Compound & Symmetry & Case & Method & Work function Φ [eV] \\
\hline
La3Y2Mg3(0 0 1) & Immm, no. 71 & top layer Mg, then La & r²SCAN & 3.31 \\
Ti2Ni(1 1 1) & Fd-3m, no. 227 & top layer 3 Ni, then 3 Ti & r²SCAN & 4.15 \\
YbRh2Ge2 & I4/mmm & (001) surface, ending in Yb over Ge & r²SCAN & 2.64 \\
Zr5C3N2 & R-3m & (10-11) surface, ending in C over Zr, N, Zr and Zr & r²SCAN & 4.28 \\